Simulation summary

transition-state theory on rev-vdW-DF2//r2SCAN+rVV10 predicts that the etch step (*CH2)(*O)2SiF + H(g) → (*O)2SiF• + *CH3 (H• breaking the Si-C back bond, from the C side; CH2 in place of one of the site's O neighbours) on α-cristobalite SiO2(101) with 4.9 single silanols per nm² (1.63 nm² cell) (remark: r2SCAN+rVV10 missed its lab check on barriers; semilocal DFT tends to lower or remove radicals' barriers) has a log10 of the pseudo-first-order rate constant in s⁻¹ per free site, from the gas at 1 Torr and 25 °C of -13.3, a log10 of the pseudo-first-order rate constant in s⁻¹ per free site, from the gas at 1 Torr and 250 °C of -5.4 and a log10 of the pseudo-first-order rate constant in s⁻¹ per free site, from the gas at 1 Torr and 600 °C of -1.3.

transition-state theory on RPBE//r2SCAN+rVV10 gives the reaction SiH3Cl(g) → SiH3* + Cl* (dissociative adsorption) at neighbouring atoms of two dimers in one row (bare Si and bare Si) on otherwise H-covered Si(001)-2×1 (2.36 nm² cell) (remark: r2SCAN+rVV10 missed its lab check on barriers) a lg(r/s⁻¹) per free surface site, gas → TS, 1 Torr, 400 °C of -1.7, a lg(r/s⁻¹) per free surface site, gas → TS, 1 Torr, 600 °C of -0.7, a lg(r/s⁻¹) per free surface site, gas → TS, 1 Torr, 800 °C of -0.1 and a lg(r/s⁻¹) per free surface site, gas → TS, 1 Torr, 1000 °C of 0.3.